First-principles data

compound; case; theory; remark; NQCC C_Q for Ga-71 [MHz]; ηQ
a-InGaO (In:Ga = 1:5); "Ga atom (bonded to 4 O; 2.29 Å from the defect) at interstitial H (charge +1; as a hydroxyl; nearest metals Ga at 2.3 Å, Ga at 2.4 Å, Ga at 2.5 Å, Ga at 2.8 Å and Ga at 3.4 Å)"; r²SCAN; "such values missed their lab check; a learned potential made the glass; includes a lasting rearrangement of the glass"; 13.8; 0.77
a-InGaZnO4 model prepared by cooling at 3 K/ps; "Ga atom (neighbours O at 1.91, 1.92, 2.01 and 2.03 Å; H at 1.61 Å; nearest metal Ga at 2.93 Å; 1.61 Å from the defect) at an O vacancy holding two H (charge +2; as one H on metal and a hydroxyl; the missing O was bonded to 3 Ga; nearest metals Ga at 1.6 Å, Ga at 2.1 Å, Ga at 2.7 Å, Ga at 2.9 Å and In at 3.4 Å)"; HSE06 on r²SCAN geometries; "such values missed their lab check; a learned potential made the glass; includes a lasting rearrangement of the glass"; -25.0; 0.51
non-crystalline Ga2O3; Ga atom (bonded to 5 O at 1.86 to 1.97 Å), defect-free quenched configuration #3; r²SCAN; "such values missed their lab check; a learned potential made the glass"; 15.4; 0.43
a-GaZnO (Ga:Zn = 5:1); "Ga atom (with a share of the trapped electrons; neighbours O at 1.85, 1.97 and 2.01 Å; nearest metal Ga at 2.58 Å; 1.45 Å from the defect) at an O vacancy (charge 0; the missing O was bonded to 3 Ga; nearest metals Ga at 1.4 Å, Ga at 1.5 Å, Ga at 2.1 Å, Ga at 3.2 Å and Ga at 3.3 Å)"; HSE06 on r²SCAN geometries; "such values missed their lab check; a learned potential made the glass"; -30.5; 0.25